Q: What does DFT-r2SCAN give for In3La3TlGa2 (P-6, no. 174) (remark: doubtful: it includes the strain energy of another functional's geometry)?
A: The ΔE_f is -0.6 eV/atom.

Q: What does DFT (LDA) give for SrGa2HfO6 (R32, no. 155) (remark: doubtful: it includes the strain energy of another functional's geometry)?
A: The ΔE_f is -2.8 eV/atom.

Q: What does RPBE give for LaAl2Ge2 (P-3m1, no. 164) (remark: doubtful: it includes the strain energy of another functional's geometry)?
A: The ΔE_f is -0.4 eV/atom.

Task: estimate the MACE-MPA-0 (machine-learned potential) result for Hf2ZrSiO8 (I-4m2).
Answer: ΔE_f -3.3 eV/atom

Task: estimate the revPBE result for barium zirconium sulfide (BaZrS3) (P63/mmc, no. 194) (remark: doubtful: it includes the strain energy of another functional's geometry).
Answer: ΔE_f -1.9 eV/atom

Task: estimate the MACE-MPA-0 (machine-learned potential) result for Cd2SeTe (P4/mmm, no. 123).
Answer: ΔE_f -0.4 eV/atom

Task: estimate the DFT (LDA) result for ZrSiC2 (Cm).
Answer: ΔE_f -0.1 eV/atom

Task: estimate the PET-OMAD-S (machine-learned potential) result for Sn2GeSi (P-4m2, no. 115).
Answer: ΔE_f 0.1 eV/atom

Task: estimate the DFT-PBE result for Li2Pd3TeO8 (R-3m).
Answer: ΔE_f -0.9 eV/atom

Task: estimate the DFT-PBE result for Lu3Mn2Pb2Ge (Cmcm, no. 63).
Answer: ΔE_f -0.3 eV/atom

Measurements on AgBr (Fm-3m) find a formation enthalpy of -100.4 kJ/mol (298.15 K).
Task: estimate the MS2 result for rock salt silver bromide.
Answer: ΔE_f -0.3 eV/atom

Q: What does DFT-PBE give for NdYCr6 (R3m, no. 160)?
A: The ΔE_f is 0.4 eV/atom.